Calculated properties

crystal, system, theory, result
gaseous SnH(vinyl)⁺, "doublet, rearranged, cation of: hydrido(vinyl)tin", ωB97X-D3(BJ), shortest Sn–H interatomic distance 2.914 Å; shortest Sn–C interatomic distance 2.465 Å
gaseous SnH3(NiPr2), name: (diisopropylamido)trihydridotin, ωB97X-D3(BJ), shortest centre–ligand Sn–H bond distance 1.702 Å; longest Sn–H distance from the central atom to a ligand 1.713 Å; distance between Sn and N 2.022 Å; minimum H-Sn-H angle 109 °; maximum bond angle θ(H-Sn-H) 110 °; θ_min(H–Sn–N) 108 °
gaseous SnH3(OH), -, PBE0-D3(BJ), shortest Sn-H bond length (center to ligand) 1.700 Å; largest Sn-H separation between central Sn and a ligand H 1.710 Å; Sn-O bond length (central atom to ligand) 1.974 Å; central Sn atomic charge from intrinsic atomic orbitals 0.96 e; central-atom Sn charge from Bader charge analysis 1.68 e
gaseous SnH3(NHMe), -, PBE0-D3(BJ), shortest Sn-H bond length (center to ligand) 1.707 Å; largest Sn-H separation between central Sn and a ligand H 1.720 Å; Sn-N bond length (central atom to ligand) 2.030 Å; central Sn atomic charge from intrinsic atomic orbitals 0.83 e; central-atom Sn charge from Bader charge analysis 1.59 e
gaseous SnH2(OH)2⁻, "doublet, anion of: dihydridodihydroxotin", ωB97X-D3(BJ), shortest centre–ligand Sn–H bond distance 1.758 Å; longest Sn–H distance from the central atom to a ligand 1.829 Å; shortest centre–ligand Sn–O bond distance 2.028 Å; longest Sn–O distance from the central atom to a ligand 2.133 Å; θ_H-Sn-H 100 °; θ_min(H–Sn–O) 91 °
gaseous SnH2(NCMe)⁻, "doublet, in loosely held pieces, anion of: (acetonitrile)dihydridotin", ωB97X-D3(BJ), shortest Sn–H interatomic distance 1.803 Å; distance between Sn and N 6.499 Å
gaseous [SnH2]2, -, PBE0-D3(BJ), shortest Sn-H bond length (center to ligand) 1.775 Å; largest Sn-H separation between central Sn and a ligand H 1.950 Å; central Sn atomic charge from intrinsic atomic orbitals 0.32 e; central-atom Sn charge from Bader charge analysis 0.85 e; interatomic distance between the two central atoms 3.119 Å